formula  system  method  remark  trap energy E$_{T}$ − E$_{V}$ for the +1/0 transition, with respect to the a-Si$_{3}$N$_{4}$ valence band [eV]
N vacancy near the interface of SiO$_{2}$ on Si$_{3}$N$_{4}$  distance to interface 2 = 6.2 Å, in a-Si$_{3}$N$_{4}$, Si coordination number 3  HISS  one site in one model; a nearby site is lower; a lower state of another sort isn't counted; the same calculation in HSE06 missed its lab check  2.17